Computed values

With TASK, we obtain for substitutional C at the Si site near the interface between SiO2 and the polar faces of 4H-SiC (3.8 Å deep in 4H-SiC from interface 2, SiO2 on the (000-1) C face, 4-fold C-coordinated site) (remark: one site in one model; shallow levels aren't counted) a stable charge state q for all Fermi levels in the 4H-SiC gap of 0.00 e.